Simulation summary

Compound & Space group & Functional & Result \\
\hline
Ta4Mo2C5 & R-3m & r2SCAN & net moment 0.00 μB per atom \\
Cu5SeS4 & P-1 & r²SCAN+rVV10 & energy of formation -0.27 eV per atom \\
VCaO$_{3}$ & P4mm, #99 & HSE06 & net moment 0.00 μB per atom \\
NaH$_{3}$SSe(20$\bar{1}$) slab & C2/m, #12 & r²SCAN+rVV10 & surface energy 0.16 J/m² \\
TaBiCl$_{8}$(13$\bar{1}$) slab & C2/c, #15 & r²SCAN+rVV10 & surface energy 0.12 J/m² \\
hexagonal antiperovskite Ba$_{3}$SbN & - & r2SCAN & volume 33.3 Å³ per atom \\
MnTiSc$_{3}$P$_{5}$ & R3m, #160 & r²SCAN+rVV10 & volume 17.1 Å³ per atom \\
Ni$_{9}$Se$_{2}$S$_{4}$ & P321, #150 & r2SCAN & shear modulus 59 GPa; Young's modulus 153 GPa \\